Computed values

[DFT (PBEsol)] cubic Al2 O7 Si2 (#227), in the unit cell of Sc2Si2O7 (remark: doubtful): directionally averaged hole effective mass (harmonic mean) = 1.525 m₀